transition-state theory on r2SCAN+rVV10 predicts that the reaction N-H* + Ge2H6 → N-GeH2(GeH3)* + H2 on a-Si3N4 slab terminated by NH2 (4.3 nm⁻²) and NH (4.3 nm⁻²) (at a gas pressure of 10 Pa, in a 1.16 nm² simulation cell) (remark: this method missed its lab check on sticking probabilities; its edge-sharing tetrahedra may be unusually reactive; one patch of a glass that a learned potential made; the slab has a lower form; with estimated vibrations) has a log10 of the prefactor of the reaction from the adsorbed state in s⁻¹ at 250 °C of 12.8 and a log10(k/s⁻¹) from the adsorbed state at 250 °C of -5.0.